Simulation summary

At the r2SCAN and HSE06 level, MnTiS3 [R-3, rhombohedral] shows an electronic permittivity of 12.0, an ionic permittivity of 28.5, a refractive index of 3.46, a birefringence of 0.069, a reflectance below the gap of 0.304 and an electronic polarisability of 17.3 Å³ per formula unit.
According to r2SCAN+SOC, holes in the valence band of Lu2TiO5 [Cmcm, orthorhombic] has a Seebeck coefficient at 300 K (doping 1e+18 per cm³) of 637 μV/K, a Seebeck coefficient at 300 K (doping 1e+19 per cm³) of 439 μV/K, a Seebeck coefficient at 300 K (doping 1e+20 per cm³) of 246 μV/K and a Seebeck coefficient at 300 K (doping 1e+21 per cm³) of 79 μV/K.